DFT results

Formula  Symmetry  Functional  G_VRH [GPa]  Young's modulus E in the Hill approximation [GPa]  Elastic stiffness coefficient c11 [GPa]  Elastic stiffness coefficient c12 [GPa]  Elastic stiffness coefficient c13 [GPa]  Elastic stiffness coefficient c33 [GPa]
Mg2PbS3  P-3m1  PET-OMat-S (machine-learned potential)  40.11  99.83  111.5  39.23  39.44  128.1